alpha-Al2O3 (R-3c), C on O's site next to Ga on Al's site, in its lowest form at each charge / DFT-r2SCAN (remark: the supercell may bias an open shell's anisotropy; not checked against measurements) / change in formation energy per unit tensile biaxial strain in the (001) plane for charge state -1 with the Fermi level at the valence band maximum -342 meV/% / strain derivative of the defect formation energy for uniaxial stress along [100] (tensile strain positive), charge state -1, E_F at the VBM, minimum over defect orientations -142 meV/% / upper limit over orientations of the formation energy vs. tensile strain slope, uniaxial stress along [100], charge -1, Fermi energy at the valence band edge -100 meV/%
hydroxylated hexagonal La2O3(0001), with 10.0 OH per nm², surface O atom (bonded to 2 La, and to Si of the adsorbate; accepting an H bond from O; level with the adsorbate-free surface's top heavy atom) beside the adsorbed product of the step O-H* + SiH3(NiPr2) → O-SiH3* + HNiPr2, coverage 0.83 per nm² / r2SCAN ΔSCF on r2SCAN+rVV10 geometries (remark: its lab check passed, but had no case like this; one of several forms of this termination; the surface is metastable, as it has a lower form; the product may have lower forms; a little less sure, as it converged slowly) / O 1s BE (vs. E_vac of the adsorbate-free surface, one-point calibration to experiment) 534.19 eV
a single Bi adatom on Ru(10-10) / transition-state theory on r2SCAN+rVV10 with PBEsol's prefactor (remark: this method missed its lab check on barriers; the slab's magnetism may be an artefact) / per-path rate constant for hopping in the lowest-barrier direction at 25 °C 6.2e+06 s⁻¹ / per-path rate constant for hopping in the lowest-barrier direction at 100 °C 8.8e+07 s⁻¹ / per-path rate constant for hopping in the lowest-barrier direction at 250 °C 1.8e+09 s⁻¹ / per-path rate constant for hopping in the lowest-barrier direction at 400 °C 9.8e+09 s⁻¹
non-crystalline InGaZnO4 carrying 6.9 OH per nm² of surface, F atom (bonded to In of the surface; F-surface In 2.15 Å) of reacted ClF3 (split into ClF2O (with O from the slab, on In) and F (on In)), coverage 0.86 per nm² / HSE06 ΔSCF on r2SCAN+rVV10 geometries (remark: not checked against measurements; one small patch, and a learned potential made the glass; the surface is metastable, as it has a lower form; other products may be lower) / F 1s chemical shift referenced to gas-phase ClF3, mean of 3 F bonded to Cl -4.95 eV
Ni2Al3 (P-3m1), interstitial C, another low site, C next to 5 Al, host Ni displaced off the lattice sites, 0.71 Å from the nearest ideal Ni site / DFT-r2SCAN (remark: not checked against measurements) / energy relative to the most stable r2SCAN site (C with 1 Ni and 4 Al neighbors) excluding zero-point energy 0.10 eV
α-quartz SiO2, complex formed by carbon at the oxygen position and an interstitial potassium atom (C_O–K_i), net spin 2 μB at charge +1 and 1 μB at charge 0, in a metastable form at charge +1 / DD-r2SCAN (remark: one vibration describes it poorly; such values missed their lab check) / Huang–Rhys factor for lattice relaxation after the charge-state change 0 → +1, evaluated in charge state +1 89 / effective vibrational energy ħΩ of the charge +1 state along the +1/0 configuration coordinate 27 meV / Huang–Rhys factor for lattice relaxation after the charge-state change +1 → 0, evaluated in charge state 0 32 / effective vibrational energy ħΩ of the charge 0 state along the +1/0 configuration coordinate 36 meV / luminescence band width at 0 K for capture of an electron by the defect with charge +1 0.50 eV
ligand swap between CpMo(CO)2(C3H5) and BCl3 in the gas phase, forming CpMo(CO)2Cl + BCl2CH2CHCH2 / PW6B95-D3(BJ)//ωB97X-D3(BJ) (remark: not checked against measurements) / ΔH_TS (298 K, singlet, step 1 of 2, vs. separated reactants) 52.8 kJ/mol
4H-SiC, complex formed by sulfur at the carbon position and a missing silicon atom (SC–VSi), 4H polytype, charge 0, spin 1, on the hexagonal site of C and the hexagonal site of Si, about Cs symmetry, nucleus: C with 3 Si at 1.82 Å, 3.33 Å from the atom with the most spin / r2SCAN on HSE06 geometries (remark: in a test radical the isotropic part was over 25% off the all-electron value) / carbon-13 contact hyperfine coupling 63.8 MHz / dipolar ¹³C hyperfine coupling constant T (A∥ = a_iso + 2T) 20.0 MHz
amorphous In2O3, reaction In-O + NH3 → In-NH2 + H-O of one molecule with one In-O bond, at one 2.15 Å bond picked as typical, with the attacked In bonded to 5 O, and the leaving O to 4 In at angles of 99°, 102° and 107° to the bond, in the product / r2SCAN+rVV10 (remark: a learned potential made the glass; other bonds change too; the attacked bond doesn't fully break) / In–O distance (attacked atom to leaving atom) 2.24 angstrom / distance of the molecule's nitrogen atom from the attacked indium atom 2.24 angstrom / distance of the transferred hydrogen atom from the molecule's nitrogen atom 3.25 angstrom / distance d(O–H) between the leaving and transferred atoms 0.99 angstrom
reaction Si2H6* + Br* -> SiH3SiH2* + HBr* on silicon-terminated NbSi2(10-12) precovered with 6.5 Br/nm², 1.53 nm² cell / optB88-vdW//rev-vdW-DF2 (remark: not checked against measurements; the surface itself rearranges; an adsorbed state may be short-lived; the layer rearranges into a higher form than its reference, and a lower one may exist) / ΔE_r (each adsorbed species calculated separately) 0.49 eV
single Ti adatom at a triangular-microfacet step edge (B step) on the (0001) face of Co / transition-state theory on r2SCAN+rVV10 with RPBE's prefactor (remark: this method missed its lab check on barriers; the search for paths was incomplete; the prefactor is assumed, and may be tenfold off) / jump rate per path over the step edge to the lower terrace at 25 °C 1.5e+06 s⁻¹ / jump rate per path over the step edge to the lower terrace at 100 °C 2.7e+07 s⁻¹ / jump rate per path over the step edge to the lower terrace at 250 °C 7.3e+08 s⁻¹ / jump rate per path over the step edge to the lower terrace at 400 °C 4.6e+09 s⁻¹
amorphous In-Ga-Zn oxide (In:Ga:Zn = 2:1:3), In atom (with a share of the trapped electrons; neighbours O at 2.23, 2.31 and 2.32 Å; nearest metal Zn at 3.07 Å; 4.09 Å from the defect) at interstitial H (charge -1; as a hydroxyl; nearest metals Zn at 2.3 Å, In at 2.5 Å, Zn at 2.6 Å, In at 2.8 Å and In at 2.8 Å) / DFT-r2SCAN (remark: such values missed their lab check, which had only other elements; a learned potential made the glass; it may ionize in a larger cell; metals trap two of the electrons, and in HSE06 such forms are almost never as stable as charge +1) / ¹¹⁵In C_Q 150 MHz / quadrupolar asymmetry 0.68
Ti2AlC (P6_3/mmc, no. 194), interstitial gallium atom (Ga_i) / PBEsol on r2SCAN geometries (remark: not checked against measurements) / E_sol(Ga) vs. bulk Ga 0.25 eV
reaction Ir(C2H4)2(acac)* → Ir(CH3C(O)CC(CH3)O)(C2H4)2* + H* on Ir(211) precovered with 6.6 CH3 per nm², 1.82 nm² cell, acac: acetylacetonate / r2SCAN+rVV10//rev-vdW-DF2 (remark: the same calculation in rev-vdW-DF2 missed its lab check on clean surfaces' barriers; the barrier may be far too high, as the path may not begin at the reactant's lowest pose; DFT didn't follow the whole path) / forward barrier E_a,fwd, referenced to the adsorbed reactant 1.23 eV / saddle-point energy with respect to the gaseous reactant 0.34 eV
amorphous InGaZnO_x (In/Ga/Zn molar ratio 1/4/1), H atom (neighbours Ga at 1.67 Å (which has 3 O), Ga at 2.16 Å (3 O); nearest O at 2.35 and 2.43 Å) at an O vacancy with one H 2.2 Å away (charge 0; as H on metal; the missing O was bonded to 3 Ga; the metals nearest to the vacant site are Ga at 1.6 Å, Ga at 1.7 Å, Ga at 2.4 Å, Ga at 3.7 Å and Ga at 3.7 Å) / HSE06 on r2SCAN geometries (remark: a learned potential made the glass; this form is never the stable one in HSE06) / s-channel spin population in the atom's projector augmented-wave sphere 0.154 electrons
InAl3P4 (P-43m), Ce on Al's site, an ordered alloy / DFT-r2SCAN / shortest Ce–P bond length, q = +1 2.66 angstrom / off-centre displacement of the Ce atom at charge +1 0.54 angstrom / shortest Ce–P bond length, q = 0 2.76 angstrom / off-centre displacement of the Ce atom at charge 0 0.08 angstrom